DFT results

When Ca on Hf's site in monoclinic HfO2 (space group P21/c) (charge -2, atom: Hf with 7 O at 2.00 to 2.26 Å, 3.3 Å from the defect) is calculated with r2SCAN ΔSCF (remark: such values missed their lab check, which had only other elements; the frozen core may make Hf's shifts 10 to 20% too large), the Hf 4f core-level binding energy shift from the defect-free crystal is -0.60 eV, the initial-state Hf 4f binding-energy shift with respect to the pristine crystal is -0.59 eV and the core-hole screening component of the hafnium 4f XPS chemical shift vs. the defect-free crystal is -0.01 eV.
We ran r2SCAN ΔSCF on F on O's site next to Si on Hf's site in HfZrO4 (space group Pc) (polar orthorhombic phase, Hf and Zr in alternate (001) planes, charge -1, on the O site with 2 Hf at 2.13 to 2.25 Å and 2 Zr at 2.13 to 2.26 Å, atom: Hf with 6 O at 2.06 to 2.20 Å and 1 F at 2.10 Å, 2.1 Å from the defect) (remark: such values missed their lab check, which had only other elements; the frozen core may make Hf's shifts 10 to 20% too large) and found that its Hf 4f core-level binding energy shift from the defect-free crystal is -0.34 eV, its initial-state Hf 4f binding-energy shift with respect to the pristine crystal is -0.24 eV and its core-hole screening component of the hafnium 4f XPS chemical shift vs. the defect-free crystal is -0.10 eV.
When a Hf atom (bonded to 5 O at 2.04 to 2.17 Å and 1 Si at 2.79 Å; 2.1 Å from the defect's centre; 1.2 Å into the monoclinic HfO2 from the interface) at an O vacancy (charge 0; 0.5 Å into the monoclinic HfO2 from the interface) in a stack of (001)-oriented monoclinic HfO2 on amorphous SiO2 is calculated with r2SCAN ΔSCF on HSE06 geometries (remark: atoms' shifts narrowly missed their lab check; one small model of the interface; the frozen core made Hf's shifts 21% too large in test molecules), the Hf 4f core-level shift relative to the mean binding energy inside the defect-free monoclinic HfO2 is 0.08 eV.
We ran HSE06 ΔSCF on a Hf atom (bonded to 5 O at 1.89 to 2.17 Å; 2.8 Å into the amorphous Hf0.5Zr0.5O2 from the SiO2/Hf0.5Zr0.5O2 interface nearest the channel's lower face) in a stack of Hf0.5Zr0.5O2/SiO2 (IL)/Si(001) (remark: atoms' shifts narrowly missed their lab check; one small model of the interface; a final state kept from drawing electrons into an empty level; the frozen core made Hf's shifts 21% too large in test molecules) and found that its Hf 4f BE shift (reference: mean peak position inside the amorphous Hf0.5Zr0.5O2 film) is 0.03 eV.
When a Hf atom (bonded to 6 O at 1.95 to 2.43 Å; 2.0 Å from the defect's centre; 2.2 Å into the amorphous HfO2 from the interface) at an O dangling bond (backed by two Hf) (charge -1; 1.2 Å into the amorphous HfO2 from the interface) in a stack of a-HfO2-coated WS2 monolayer is calculated with HSE06 ΔSCF on HSE06+D3(BJ) geometries (remark: atoms' shifts narrowly missed their lab check; one small model of the interface; the frozen core made Hf's shifts 21% too large in test molecules), the Hf 4f binding energy shift relative to the average inside the defect-free amorphous HfO2 is -0.61 eV.
We ran r2SCAN ΔSCF on a Hf atom (bonded to 7 O at 2.06 to 2.29 Å; 5.1 Å into the monoclinic HfO2(010) from the electrode's outer plane) in a stack of monoclinic HfO2(010) between Pt(111) electrodes (remark: atoms' shifts narrowly missed their lab check; one small model of the interface; the shift's zero is unsure by a few tenths of an eV; the frozen core made Hf's shifts 21% too large in test molecules) and found that its ΔBE(Hf 4f) vs. the mean in monoclinic HfO2(010) at 3–5.5 Å from the metal is 0.29 eV.
When a Hf atom (bonded to 6 O at 1.98 to 2.38 Å; 3.5 Å from the defect's centre; 3.0 Å into the monoclinic HfO2(010) from the electrode's outer plane) at Cl on O's site (2.1 Å into the monoclinic HfO2(010) from the electrode's outer plane) in a stack of monoclinic HfO2(010) between W(110) electrodes with 5.6 more O per nm² is calculated with LAK ΔSCF on r2SCAN geometries (remark: atoms' shifts narrowly missed their lab check; one small model of the interface; includes a wider rearrangement of the stack; atoms move off their sites; without the defect, a final state screened by an electron from the metal, up to 1 eV under the poorly screened one; a final state screened by an electron from the metal, up to 1 eV under the poorly screened one; the frozen core made Hf's shifts 21% too large in test molecules), the defect-induced shift in the Hf 4f binding energy of the same atom is -0.13 eV.
When a Hf atom (bonded to 6 O at 2.04 to 2.33 Å; 1.9 Å from the defect's centre; 0.4 Å into the amorphous HfO2 from the interface) at an O vacancy with added 2 H (charge +4; 0.3 Å into the amorphous In2O3 from the interface) in a stack of amorphous HfO2 on amorphous In2O3 is calculated with r2SCAN ΔSCF on HSE06 geometries (remark: atoms' shifts narrowly missed their lab check; one small model of the interface; includes a wider rearrangement of the stack; atoms move off their sites; the passivant doesn't stay bonded at the defect; the frozen core made Hf's shifts 21% too large in test molecules), the defect-induced shift in the Hf 4f binding energy of the same atom is 0.50 eV.